Compound; System; Theory; Remark; Result
O-Co(C5H5)*-modified a-SiO2 (4.1 OH per square nanometre), the chemisorbed product of O-H* + CoCp2 → O-Co(C5H5)* + CpH; reaction Co(C5H5)* + H2 → CoH* + CpH, surface cell area 1.45 nm²; rev-vdW-DF2//r²SCAN+rVV10; "not checked against measurements; a spin crossing wasn't calculated; one patch of a glass that a learned potential made; the precursor's own reaction is doubtful; the slab has a lower form"; "activation barrier from the adsorbed state 0.71 eV; E_TS − E(separated reactants) -0.17 eV"
amorphous HfO2 with 6.7×10¹⁴ OH/cm²; "reaction O-H* + LaCp3 → O-La(C5H5)2* + CpH (LaCp3 = tris(cyclopentadienyl)lanthanum) at a full inhibitor layer of aniline (bound by aniline + OH* → C6H6N* + H2O; 4.2 per nm²), less one molecule per cell,, surface cell area 1.19 nm²"; r²SCAN+rVV10; "a surface atom is drawn up, over an unknown barrier; an unconfirmed saddle; one patch of a glass that a learned potential made"; "transition-state Bader charge of the reacting O atom -1.26 e; transition-state Bader charge of the reacting H atom 0.41 e; transition-state Bader charge of the reacting La atom 1.93 e; transition-state Bader charge of the reacting C atom -0.18 e"
pristine W(110); "reaction MoCl5 → MoCl4* + Cl* at a full inhibitor layer of C6H6 (bound by C6H6 → C6H5* + ½ H2; 2.7 per nm²), surface cell area 1.48 nm², p = 10 Pa"; transition-state theory on r²SCAN+rVV10; "not checked against measurements; each molecule is taken to wait as the bound ion; from a constrained structure, not a true saddle; the adsorbed precursor is ionized, so this holds only at about one per cell; the inhibitors move aside, over an unknown barrier; the rate leaves out the wait in a deeper state, so may be far too fast; the top may be a constrained point on the way into the layer; the top may be too high; with estimated vibrations"; "log10 of the pre-exponential factor for the reaction from the adsorbed state in s⁻¹ at 400 °C 11.8; log10[k(400 °C)/s⁻¹] for the adsorbed precursor state reacting 4.6"
amorphous Si3N4 with 4.3 NH2 and 4.3 NH per nm², carrying the product of N-H* + Ru(EtCp)(NC4H4) → N-Ru(EtCp)* + pyrrole; reaction Ru(EtCp)* + H2 → RuH* + EtCpH, surface cell area 1.16 nm², p = 10 Pa; transition-state theory on HSE06-D3(BJ)//r²SCAN+rVV10; "not checked against measurements; a lower path may exist; its edge-sharing tetrahedra may be unusually reactive; one patch of a glass that a learned potential made; the precursor's own reaction is doubtful; the product can fall back, so it assumes a further step that takes 1 s; the saddle covers only part of the step; the slab has a lower form; with estimated vibrations"; "log10(r_net / s⁻¹) per site at 150 °C, competing reactions neglected -19.6; log10(r_net / s⁻¹) per site at 250 °C, competing reactions neglected -18.0; log10(r_net / s⁻¹) per site at 350 °C, competing reactions neglected -15.8; log10(r_net / s⁻¹) per site at 450 °C, competing reactions neglected -12.6"